Calculated properties

| formula | symmetry | method | minimum optical phonon frequency ω_min at the Γ point (imaginary modes negative) [cm^-1] |
|---|---|---|---|
| ScAlN₂ | P4/mmm | DFT-r2SCAN | 146.4 |